Compound	Functional	Density of states N(E) averaged over approximately E$_{F}$ ± 0.4 eV [states/eV per atom]
delta-hafnium nitride	PBEsol	0.302